- PtSnBi3 (space group C2/m): r²SCAN+rVV10 principal EFG component V_zz at the Pt site -4.49 ×10²¹ V/m², (V_xx − V_yy)/V_zz at the Pt site 0.71